Computed values

Crystal  Space group  Method  Result
As2 Dy1 Ni4  P42/mnm  r2SCAN meta-GGA  spectral reflectance R(λ) at 450 nm 43 %; spectral reflectance R(λ) at 550 nm 47 %; spectral reflectance R(λ) at 633 nm 53 %; spectral reflectance R(λ) at 650 nm 53 %
In1 Nb1 Pd14  P4/mmm  r2SCAN meta-GGA  Drude plasma energy ħΩ_p 3.76 eV; √⟨v_F²⟩ 3.04 ×10⁵ m/s; interconnect figure of merit ρλ 13.0 ×10⁻¹⁶ Ω m²; smallest principal plasma frequency 3.44 eV; max. plasma freq. 3.91 eV; product of resistivity and electron mean free path along the most favourable axis 13.0 ×10⁻¹⁶ Ω m²